Calculated properties

- MoI4 adsorbed on Mo(321): detailed balance with unit sticking on optB88-vdW//rev-vdW-DF2 (remark: the same calculation in rev-vdW-DF2 missed its lab check on binding energies; some starts fell apart, so it may be short-lived) log10 of the desorption rate constant in s⁻¹ at 200 °C -52.0, log10 of the desorption rate constant in s⁻¹ at 300 °C -39.8, log10 of the desorption rate constant in s⁻¹ at 400 °C -31.2
- MoF$_{4}$* on Si-terminated t-MoSi$_{2}$(112): detailed balance with unit sticking on optB88-vdW//rev-vdW-DF2 (remark: the same calculation in rev-vdW-DF2 missed its lab check on binding energies; some starts fell apart, so it may be short-lived) log10 of the desorption rate constant in s⁻¹ at 200 °C -12.7, log10 of the desorption rate constant in s⁻¹ at 300 °C -7.3, log10 of the desorption rate constant in s⁻¹ at 400 °C -3.5
- CH$_{3}$CCC(CH$_{3}$)O on the mixed aluminum/rhodium-terminated RhAl (110) surface: detailed balance with unit sticking on RPBE//rev-vdW-DF2 (remark: the same calculation in rev-vdW-DF2 missed its lab check on binding energies) log10 of the desorption rate constant in s⁻¹ at 200 °C 4.8, log10 of the desorption rate constant in s⁻¹ at 300 °C 7.4, log10 of the desorption rate constant in s⁻¹ at 400 °C 9.1
- SiI$_{2}$ on the Si-terminated (10$\bar{1}$2) surface of NbSi$_{2}$: detailed balance with unit sticking on optB88-vdW//rev-vdW-DF2 (remark: the same calculation in rev-vdW-DF2 missed its lab check on binding energies; the surface itself rearranges; some starts fell apart, so it may be short-lived) log10 of the desorption rate constant in s⁻¹ at 200 °C -6.3, log10 of the desorption rate constant in s⁻¹ at 300 °C -2.2, log10 of the desorption rate constant in s⁻¹ at 400 °C 0.6
- HCN adsorbed on Al/Sc-terminated Al3Sc(111): detailed balance with unit sticking on RPBE//rev-vdW-DF2 (remark: the same calculation in rev-vdW-DF2 missed its lab check on binding energies) log10 of the desorption rate constant in s⁻¹ at 200 °C 7.7, log10 of the desorption rate constant in s⁻¹ at 300 °C 9.3, log10 of the desorption rate constant in s⁻¹ at 400 °C 10.4
- CH$_{3}$NH$_{2}$ on the Al-terminated (110) surface of Al$_{3}$Ti: detailed balance with unit sticking on optB88-vdW//rev-vdW-DF2 (remark: the same calculation in rev-vdW-DF2 missed its lab check on binding energies) log10 of the desorption rate constant in s⁻¹ at 200 °C 6.1, log10 of the desorption rate constant in s⁻¹ at 300 °C 7.8, log10 of the desorption rate constant in s⁻¹ at 400 °C 9.0
- AlI$_{3}$ on the mixed aluminum/nickel-terminated NiAl (110) surface: detailed balance with unit sticking on RPBE//rev-vdW-DF2 (remark: the same calculation in rev-vdW-DF2 missed its lab check on binding energies) log10 of the desorption rate constant in s⁻¹ at 200 °C 8.8, log10 of the desorption rate constant in s⁻¹ at 300 °C 10.2, log10 of the desorption rate constant in s⁻¹ at 400 °C 11.1
- H$_{2}$O on Ir(211): detailed balance with unit sticking on RPBE//rev-vdW-DF2 (remark: the same calculation in rev-vdW-DF2 missed its lab check on binding energies) log10 of the desorption rate constant in s⁻¹ at 200 °C 12.4, log10 of the desorption rate constant in s⁻¹ at 300 °C 12.8, log10 of the desorption rate constant in s⁻¹ at 400 °C 13.0
- H$_{2}$ on Rh(111): detailed balance with unit sticking on r2SCAN+rVV10//rev-vdW-DF2 (remark: the same calculation in rev-vdW-DF2 missed its lab check on binding energies; the slab's lower magnetic state isn't used) log10 of the desorption rate constant in s⁻¹ at 200 °C 7.4, log10 of the desorption rate constant in s⁻¹ at 300 °C 8.6, log10 of the desorption rate constant in s⁻¹ at 400 °C 9.3
- SiClF3 adsorbed on Si-terminated IrSi(011) (axes b < a < c): detailed balance with unit sticking on optB88-vdW//rev-vdW-DF2 (remark: the same calculation in rev-vdW-DF2 missed its lab check on binding energies) log10 of the desorption rate constant in s⁻¹ at 200 °C 12.0, log10 of the desorption rate constant in s⁻¹ at 300 °C 12.5, log10 of the desorption rate constant in s⁻¹ at 400 °C 12.9
- Co(CH$_{2}$CHCH$_{2}$)(CO)$_{3}$ on the mixed cobalt/silicon-terminated CoSi (100) surface: detailed balance with unit sticking on optB88-vdW//rev-vdW-DF2 (remark: the same calculation in rev-vdW-DF2 missed its lab check on binding energies; some starts fell apart, so it may be short-lived) log10 of the desorption rate constant in s⁻¹ at 200 °C -0.7, log10 of the desorption rate constant in s⁻¹ at 300 °C 2.9, log10 of the desorption rate constant in s⁻¹ at 400 °C 5.3
- MoOCl$_{2}$(ads) on β-Mo$_{2}$N(001) (Mo/N-term.): detailed balance with unit sticking on optB88-vdW//rev-vdW-DF2 (remark: the same calculation in rev-vdW-DF2 missed its lab check on binding energies; some starts fell apart, so it may be short-lived) log10 of the desorption rate constant in s⁻¹ at 200 °C -33.2, log10 of the desorption rate constant in s⁻¹ at 300 °C -24.1, log10 of the desorption rate constant in s⁻¹ at 400 °C -17.8
- SiH3Br adsorbed on Si-terminated ZrSi2(021) (axes c < a < b): detailed balance with unit sticking on optB88-vdW//rev-vdW-DF2 (remark: the same calculation in rev-vdW-DF2 missed its lab check on binding energies) log10 of the desorption rate constant in s⁻¹ at 200 °C 10.8, log10 of the desorption rate constant in s⁻¹ at 300 °C 11.6, log10 of the desorption rate constant in s⁻¹ at 400 °C 12.2
- cyclo[CH$_{2}$CH$_{2}$CH$_{2}$CH$_{2}$CH$_{2}$CH$_{2}$CHCH]* on Al/Ir-terminated IrAl(110): detailed balance with unit sticking on r2SCAN+rVV10//rev-vdW-DF2 (remark: the same calculation in rev-vdW-DF2 missed its lab check on binding energies) log10 of the desorption rate constant in s⁻¹ at 200 °C -0.9, log10 of the desorption rate constant in s⁻¹ at 300 °C 2.4, log10 of the desorption rate constant in s⁻¹ at 400 °C 4.7
- SiCl$_{3}$N(C(CH$_{3}$)(NCH$_{3}$))(CH$_{3}$)* on NiSi(111) (Ni/Si termination): detailed balance with unit sticking on rev-vdW-DF2 (remark: this method missed its lab check on binding energies; a lower, chelated state may have been missed) log10 of the desorption rate constant in s⁻¹ at 200 °C 7.8, log10 of the desorption rate constant in s⁻¹ at 300 °C 10.0, log10 of the desorption rate constant in s⁻¹ at 400 °C 11.5
- HI on Co(0001): detailed balance with unit sticking on optB88-vdW//rev-vdW-DF2 (remark: the same calculation in rev-vdW-DF2 missed its lab check on binding energies) log10 of the desorption rate constant in s⁻¹ at 200 °C 9.1, log10 of the desorption rate constant in s⁻¹ at 300 °C 10.1, log10 of the desorption rate constant in s⁻¹ at 400 °C 10.7
- Hacac/Ru(10$\bar{1}$5) adsorption system, Hacac: acetylacetone (enol): detailed balance with unit sticking on optB88-vdW//rev-vdW-DF2 (remark: the same calculation in rev-vdW-DF2 missed its lab check on binding energies) log10 of the desorption rate constant in s⁻¹ at 200 °C -6.7, log10 of the desorption rate constant in s⁻¹ at 300 °C -2.3, log10 of the desorption rate constant in s⁻¹ at 400 °C 0.8
- surface-bound CH$_{3}$CH(CH$_{3}$)OH on silicon-terminated C54-TiSi$_{2}$(111): detailed balance with unit sticking on rev-vdW-DF2 (remark: this method missed its lab check on binding energies) log10 of the desorption rate constant in s⁻¹ at 200 °C 10.9, log10 of the desorption rate constant in s⁻¹ at 300 °C 11.8, log10 of the desorption rate constant in s⁻¹ at 400 °C 12.3
- adsorbed HCHO on Sc–Si-terminated ScSi(010) (lattice constants ordered c < a < b): detailed balance with unit sticking on optB88-vdW//rev-vdW-DF2 (remark: the same calculation in rev-vdW-DF2 missed its lab check on binding energies) log10 of the desorption rate constant in s⁻¹ at 200 °C -6.4, log10 of the desorption rate constant in s⁻¹ at 300 °C -2.4, log10 of the desorption rate constant in s⁻¹ at 400 °C 0.4
- SiF2 adsorbed on Co/Si-terminated CoSi2(110): detailed balance with unit sticking on optB88-vdW//rev-vdW-DF2 (remark: the same calculation in rev-vdW-DF2 missed its lab check on binding energies) log10 of the desorption rate constant in s⁻¹ at 200 °C -2.5, log10 of the desorption rate constant in s⁻¹ at 300 °C 0.8, log10 of the desorption rate constant in s⁻¹ at 400 °C 3.1
- CH$_{2}$NH on the Si-terminated (110) surface of Mo$_{3}$Si: detailed balance with unit sticking on optB88-vdW//rev-vdW-DF2 (remark: the same calculation in rev-vdW-DF2 missed its lab check on binding energies) log10 of the desorption rate constant in s⁻¹ at 200 °C 1.1, log10 of the desorption rate constant in s⁻¹ at 300 °C 4.0, log10 of the desorption rate constant in s⁻¹ at 400 °C 6.0
- AlH2Cp adsorbed on Al-terminated θ-CuAl2(001): detailed balance with unit sticking on RPBE//rev-vdW-DF2 (remark: the same calculation in rev-vdW-DF2 missed its lab check on binding energies) log10 of the desorption rate constant in s⁻¹ at 200 °C 6.4, log10 of the desorption rate constant in s⁻¹ at 300 °C 8.2, log10 of the desorption rate constant in s⁻¹ at 400 °C 9.5
- Al(C$_{2}$H$_{5}$)Cl$_{2}$ on the Al-terminated (100) surface of RuAl: detailed balance with unit sticking on rev-vdW-DF2 (remark: this method missed its lab check on binding energies) log10 of the desorption rate constant in s⁻¹ at 200 °C -5.4, log10 of the desorption rate constant in s⁻¹ at 300 °C -1.4, log10 of the desorption rate constant in s⁻¹ at 400 °C 1.5
- Al(C$_{2}$H$_{5}$)Cl$_{2}$ on the γ-TiAl(110) surface terminated by Al: detailed balance with unit sticking on optB88-vdW//rev-vdW-DF2 (remark: the same calculation in rev-vdW-DF2 missed its lab check on binding energies) log10 of the desorption rate constant in s⁻¹ at 200 °C -1.2, log10 of the desorption rate constant in s⁻¹ at 300 °C 2.0, log10 of the desorption rate constant in s⁻¹ at 400 °C 4.2
- SiI$_{4}$* on Si-terminated t-WSi$_{2}$(112): detailed balance with unit sticking on rev-vdW-DF2 (remark: this method missed its lab check on binding energies; a pose with a barely broken bond is lower; some starts fell apart, so it may be short-lived) log10 of the desorption rate constant in s⁻¹ at 200 °C 9.0, log10 of the desorption rate constant in s⁻¹ at 300 °C 10.3, log10 of the desorption rate constant in s⁻¹ at 400 °C 11.2
- CH2CCHCCH adsorbed on Al/Co-terminated CoAl(110): detailed balance with unit sticking on r2SCAN+rVV10//rev-vdW-DF2 (remark: the same calculation in rev-vdW-DF2 missed its lab check on binding energies; the slab's lower magnetic state isn't used) log10 of the desorption rate constant in s⁻¹ at 200 °C -33.5, log10 of the desorption rate constant in s⁻¹ at 300 °C -24.2, log10 of the desorption rate constant in s⁻¹ at 400 °C -17.7